Task: estimate the DFT (PBEsol) result for tetragonal CaCuO<sub>2</sub> [P4/mmm, no. 123].
Answer: in-plane ρ<sub>0</sub> × λ (⊥ c) 12.29 10⁻¹⁶ Ω m² and c-axis resistivity scaling figure of merit (ρ<sub>0λ</sub>) 844.9 10⁻¹⁶ Ω m²